Computed values

We ran LDA on r2SCAN geometries on slip by 1/2[11-1] on the (112) plane in Ta (Im-3m) (remark: not checked against measurements) and found that its unstable stacking fault energy γ_usf with relaxation only normal to the slip plane is 895 mJ/m².